Simulation summary

CeHf3N5 (cerium hafnium nitride) (Cmcm) / GGA-PBE / bulk modulus: 204 GPa
RbZn2AlAs2Se (P4_2/mmc) / r²SCAN+rVV10 / density: 4.55 g/cm³ / cohesive energy: 3.04 eV/atom
Li2CdGe (lithium cadmium germanide) (F-43m) / r²SCAN / shear modulus: 34 GPa / Young's modulus: 82 GPa
W4Co3B2 (tungsten cobalt boride) (Cmmm) / r²SCAN / largest atomic moment: 1.81 μB / magnetisation: 0.00 T / size of the spin polarisation at Fermi level: 0.0 % / lead of parallel spins over the best other order: -1 meV per magnetic atom
KBaLaVO5 (P4/n) / r²SCAN / computed least direct gap: 1.30 eV
Zr2ZnGa7 (P4mm), no spin / GGA-PBE / shear modulus: 35 GPa / Young's modulus: 93 GPa
thorium ditelluride (P-3m1), NM calculation / r²SCAN+rVV10 / volume: 40.0 Å³/atom
LuNi intermetallic (I4_1/amd) / r²SCAN / shear modulus: 30 GPa / Young's modulus: 82 GPa
TiWC2 (titanium tungsten carbide) (I4_1/amd) / r²SCAN / density: 10.46 g/cm³ / energy above competing phases: 102 meV/atom / cohesive energy: 7.47 eV/atom / states at Fermi level: 0.38 per eV per atom
Rb2NaLiTe2 (rubidium sodium lithium telluride) (P4/nmm) / r²SCAN+rVV10 / volume: 34.2 Å³/atom
Rb2Tl3Mo2I11 (Cm) / r²SCAN / density: 5.18 g/cm³ / cohesive energy: 2.60 eV/atom
V(OH)3 (Cc) / r²SCAN+U+rVV10 / largest atomic moment: 1.56 μB / magnetisation: 0.45 T / lead of parallel spins over the best other order: 3.1 meV per magnetic atom